Task: estimate the HSE06@PBE result for the (11-20) face of KInS2 [R-3m] (5.8-Å-thick slab).
Answer: IP 5.30 eV

Task: estimate the DFT-LDA result for the (101) face of TlSe (thallium monoselenide) [I4/mcm] (10.3-Å-thick slab).
Answer: IP 5.16 eV